{"formula": "GaAl₃As₃P", "sg": "R3m", "xc": "r2SCAN-L", "formation enthalpy [eV atom⁻¹]": -0.58}